{"formula": "W2Pt4Ni3", "sg": "C2/m, No. 12", "case": "(100)-oriented surface, 8.1 Å film", "xc": "DFT (PBEsol)", "E_vac − EF [eV]": 4.39}
{"formula": "TlGaF6", "sg": "R-3, No. 148", "case": "substitutional germanium on the thallium site, 1 in 4", "xc": "hybrid DFT (HSE06)", "remark": "doubtful", "total spin magnetic moment of the cell [μB]": 0.000, "maximum site-projected spin moment [μB]": 0.000}
{"formula": "CuAl7", "sg": "Fm-3m, No. 225", "xc": "DFT (PBEsol)", "DOS near EF (about ±0.4 eV) [states/eV per atom]": 0.377}
{"formula": "ordered TiCoCuGa0.5In0.5", "sg": "P-4m2, No. 115", "xc": "DFT (PBEsol)", "DOS near EF (about ±0.4 eV) [states/eV per atom]": 0.796}